formula; system; functional; remark; classical hole trapping barrier from configuration-coordinate potential energy curves, defect charge +2 before capture [eV]; Marcus hole-capture barrier, q = +2 [eV]
monoclinic hafnium oxide; Te-on-O substitution, 4-fold Hf-coordinated O site, mean distance 2.20 Å, total magnetic moment 1 μB for q = +3 and 0 μB for q = +2, metastable configuration for q = +2; HISS; "it has rearranged away from the named sites; one charge is never the lowest (negative U); the host also self-traps holes; such barriers missed their lab check, and real ones can be far lower"; 0.76; 0.43